Q: What does r2SCAN give for an O vacancy in amorphous In-Ga-Zn oxide (In:Ga:Zn = 4:1:1) (174-atom sample no. 1, Fermi level at the conduction band minimum, against ½O2) (remark: a learned potential made the glass; not checked against measurements)?
A: The sum of the lowest formation energy and the long-range migration barrier, charge +2 is 2.56 eV.

Q: What does HSE06 give for interstitial H in a non-crystalline In-Ga-Zn mixed oxide (In:Ga:Zn = 3:1:2 by moles of metal) (simulation cell of 168 atoms, sample ID 1, Fermi level at the conduction band bottom, energies vs. ½H₂) (remark: a learned potential made the glass; the activation energy is too high, to judge by measurements)?
A: The sum of the lowest formation energy and the long-range migration barrier, charge +1 is -0.26 eV.